Computed values

Q: What does PBEsol give for an isolated Pt atom adsorbed at the B-type ledge of Pd(111) (triangular microfacet geometry) (remark: the adatom is metastable, as it's lower once it enters or rearranges the surface; the program warned about an electronic state)?
A: The energy at the lower step edge relative to the terrace is -1.060 eV.

Q: What does G0W0@ωB97X-D3(BJ)//ωB97X-D3(BJ) give for gaseous SO2F2 (name: sulfuryl fluoride)?
A: The electron binding energy of occupied level 1, numbered downward from the highest with degenerate levels taken together is 13.6 eV, the electron binding energy of occupied level 2, numbered downward from the highest with degenerate levels taken together is 14.1 eV, the electron binding energy of occupied level 3, numbered downward from the highest with degenerate levels taken together is 15.3 eV, the electron binding energy of occupied level 4, numbered downward from the highest with degenerate levels taken together is 15.6 eV, the electron binding energy of occupied level 5, numbered downward from the highest with degenerate levels taken together is 16.9 eV and the electron binding energy of occupied level 6, numbered downward from the highest with degenerate levels taken together is 17.7 eV.